## Zr$_3$Ni$_5$Pd$_4$ (No. 164)
r2SCAN results
atomic volume: 14.3 Å3/atom

## HfSn$_2$O$_6$ (100) (No. 47)
r2SCAN results
γ$_{surf}$: 1.38 J/m2